{"compound": "Ta(C2H5)I4 on the Al-terminated (110) surface of Al3Ta", "method": "rev-vdW-DF2", "d_min(Ta–Al), adsorbate Ta to surface Al [Å]": 2.80, "shortest Ta-Ta bond length at the adsorbate/surface interface [Å]": 2.86, "d_min(C–Al), adsorbate C to surface Al [Å]": 2.07, "d_min(I–Al), adsorbate I to surface Al [Å]": 2.66, "Ta–C bond length in the adsorbate [Å]": 2.47, "Ta–H bond length in the adsorbate [Å]": 2.15}